Formula & Case & Functional & Remark & Result \\
\hline
regular network O atom close to the interface of amorphous SiO$_2$ on amorphous InGaZnO$_4$ & 5.6 Å into the amorphous SiO2 from interface 2, total charge +1, reaction: among the atoms of O-H, a step that breaks O-H and forms O-H & r2SCAN & one path at one site in one model; a more direct path may be much lower; the end is hardly a minimum; only H's modes are counted, with one too many at the saddle; not checked against measurements & vibrational zero-point term in the forward activation barrier for ¹H -0.096 eV; ZPE correction to E$_a$,fwd with D in place of H -0.068 eV; ZPVE correction to the reverse reaction barrier with H -0.091 eV; ΔZPE of the reverse barrier with deuterium -0.064 eV; reaction-energy shift from zero-point motion for ¹H -0.006 eV; ΔZPE of reaction for D -0.004 eV \\
low quartz (silicon dioxide) & complex of substitutional C on the Si site and substitutional As on the Si site (CSi–AsSi), charge 0, spin 1/2, about C1 symmetry, nucleus: C with 4 O at 1.38 to 1.40 Å, part of the defect, 2.95 Å from the atom with the most spin & HSE06 & this charge is never the stable one & smallest-magnitude principal component of the carbon-13 HFC tensor -7.20 MHz; principal ¹³C hyperfine coupling constant of intermediate magnitude -12.7 MHz; A(¹³C) principal value (largest in magnitude) -13.3 MHz; part of the ¹³C hyperfine constant a$_{iso}$ due to core-electron spin polarization 0.45 MHz \\
amorphous InGaZnO$_4$ & O atom (neighbours Ga at 1.87 Å (which has 4 O), Ga at 1.90 Å (4 O), In at 2.13 Å (5 O); 2.42 Å from the defect) at an O vacancy (charge +2; the missing O was bonded to 3 In and 1 Ga; nearest metals In at 2.2 Å, Ga at 2.4 Å, In at 2.4 Å, In at 2.6 Å and Ga at 3.4 Å) & LAK on r2SCAN geometries & such values missed their lab check; a learned potential made the glass & C_Q(¹⁷O) 6.54 MHz; quadrupolar asymmetry parameter η$_Q$ 0.18 \\
gaseous W(CO)2(N2) & name: dicarbonyl(dinitrogen)tungsten & ωB97M-V//ωB97X-D3(BJ) & - & contribution of tungsten 5d atomic orbitals to the molecular orbital that loses an electron on vertical ionization 71 %; contribution of nitrogen 2p atomic orbitals to the molecular orbital that loses an electron on vertical ionization 12 %; contribution of oxygen 2p atomic orbitals to the molecular orbital that loses an electron on vertical ionization 10 %; contribution of carbon 2p atomic orbitals to the molecular orbital that loses an electron on vertical ionization 6 %; hole-orbital RMS radius (vertical ionisation) 1.8 Å \\
isolated neutral Y–Sb atom pair & lowest electronic state found, relative to the separated-atom limit & scalar-relativistic Hartree-Fock & not checked against measurements & potential energy of interaction with the atoms 1.3 Å apart 81.03 eV; potential energy of interaction with the atoms 1.4 Å apart 56.43 eV; potential energy of interaction with the atoms 1.5 Å apart 39.49 eV; potential energy of interaction with the atoms 1.6 Å apart 27.87 eV; potential energy of interaction with the atoms 1.8 Å apart 13.63 eV; potential energy of interaction with the atoms 2 Å apart 6.210 eV \\
electron-impact polar dissociation of Re(OH) gas to OH⁻ + Re⁺ & - & CCSD(T)//ωB97X-D3(BJ) & not checked against measurements; includes a large, rough spin-orbit shift & minimum energy thermochemically required for the reaction at 0 K 9.35 eV \\
CoCp(CO)2 adsorbed on Ru(0001), with a full layer of H in fcc hollows & molecular adsorbate, areal density 0.99 nm⁻² & r2SCAN+rVV10 & not checked against measurements & binding energy to the surface (negative if bound) -0.66 eV \\
vacancy-compensated Ni-doped Hf$_{0.5}$Zr$_{0.5}$O$_2$ in the antipolar Pbca structure, 6.25% Ni on cation sites, 3.12% V_O on O sites & zero external stress, random alloy modelled by one Hf$_{15}$Zr$_{15}$Ni$_2$O$_{62}$ SQS & HSE06 on r2SCAN+rVV10 geometries & not checked against measurements & calculated electronic band gap (counting any defect levels) 4.45 eV \\
amorphous Al$_2$O$_3$ with an unpassivated surface & reaction Al* + 3 CF3COOH(g) → Al vacancy holding 3 H + Al(CF3COO)3(g) at a top Al atom (originally bonded to 3 O), A = 1.11 nm² per surface cell & rev-vdW-DF2//r2SCAN+rVV10 & r2SCAN+rVV10 missed its lab check on which materials etch; one patch of a glass that a learned potential made & overall reaction energy per atom removed -2.48 eV \\
GaAs:Ge (F-43m, [Ge] = 1.4×10²¹ cm⁻³, 6.25% of the Ga sublattice) & neutral dopants in a periodic supercell, undoped r2SCAN lattice parameters, without SOC & TASK on r2SCAN geometries & not checked against measurements & free-electron-to-donor ratio n/N$_D$ 1 \\
AsMe3 adsorbed on bare Cu(111) & coverage 1.14 per nm², intact & vdW-DF2 & - & shortest interfacial As-Cu bond, adsorbate As to substrate Cu 2.51 Å \\
H$_3$PO$_4$-assisted hydrolysis of the Si–O bond in the SiO$_2$ cluster model Si(OH)$_2$F-OSi(OH)$_3$ in aqueous solution & 3 extra explicit H2O, [etchant] = 1 M, associative pathway & ωB97M-V/SMD//B3LYP-D4 & this method missed its lab check & electronic energy of the product complex relative to the isolated reactants -54.9 kJ mol⁻¹ \\
elementary step H$_2$* → 2H* on Ir(111) with an O precoverage of 9.7 × 10¹⁴ atoms/cm² & lateral cell area: 1.03 nm² & harmonic transition-state theory on optB88-vdW//rev-vdW-DF2 & the same calculation in rev-vdW-DF2 missed its lab check on clean surfaces' barriers; the layer rearranges into a higher form than its reference, and a lower one may exist; the barrier may be too high, as the path starts above the reactants' lowest state; a stray imaginary mode, so a lower structure may lie near; the search may have missed a lower arrangement of the layer; DFT didn't follow the whole path & log10 of the reverse rate constant in s⁻¹ at 300 °C, per site at unit coverages 12.3 \\
the reaction AlHBr* → AlBr* + H* on W(110) & - & rev-vdW-DF2 & this method puts whole depositions too far uphill & ΔE$_{rxn}$ (species adsorbed separately) -0.17 eV \\
slab model of the tetragonal HfO$_2$ (001) surface (P42/nmc, free-standing, 6 cation layers) & orientation given for a 3.6 × 3.6 × 5.2 Å bulk cell, each surface carrying 1 adsorbed NH$_3$ per 25 Å² & r2SCAN+rVV10 & not checked against measurements; the film left that phase as it relaxed, and what it became depends on the search & surface relaxation of the metal-layer spacing d_1,2 compared with the bulk crystal (first layer outermost, mean of both surfaces) 2.2 %; surface relaxation of the metal-layer spacing d_2,3 compared with the bulk crystal (first layer outermost, mean of both surfaces) 2.8 %; surface relaxation of the metal-layer spacing d_3,4 compared with the bulk crystal (first layer outermost, mean of both surfaces) 2.8 % \\
Cu$_2$O(100) with 5.6 bridging OH/nm² (model of native copper oxide) & reaction O-H* + Hf(NMe2)4 → O-Hf(NMe2)3* + HNMe2 (Hf(NMe2)4 = tetrakis(dimethylamido)hafnium) at a full inhibitor layer of acetylacetone (enol) (bound by Hacac + OH* → C5H7O2* + H2O; 2.8 per nm²), 1.43 nm² supercell, gas pressure 10 Pa & transition-state theory on r2SCAN+rVV10 & not checked against measurements; with estimated vibrations & base-10 logarithm of the per-site net rate in s⁻¹ at 150 °C, assuming no competing reactions -23.7; base-10 logarithm of the per-site net rate in s⁻¹ at 250 °C, assuming no competing reactions -20.2; base-10 logarithm of the per-site net rate in s⁻¹ at 350 °C, assuming no competing reactions -17.8 \\